Q: What does r²SCAN give for Sc4Mg3Bi in C2/m?
A: The field gradient Vzz (Bi) is -14.9 ×10²¹ V/m², the field gradient's asymmetry (Bi) is 0.03, the quadrupole coupling size (Bi) is 152 MHz and the highest NQR line (Bi) is 25.3 MHz.

Task: estimate the r²SCAN result for In3Rh2Y2 in No. 12.
Answer: field gradient Vzz (Y) -6.09 ×10²¹ V/m², field gradient's asymmetry (Y) 0.37, field gradient Vzz (Rh) 6.67 ×10²¹ V/m² and field gradient's asymmetry (Rh) 0.33

Q: What does r2SCAN+U give for WBe2TlF8 in No. 148?
A: The electron mass (in the ab plane) is 0.78 m_e and the electron mass (along c) is 0.51 m_e.

Q: What does r²SCAN give for Pd4Sb in No. 2?
A: The states at the Fermi level is 0.46 per eV per atom.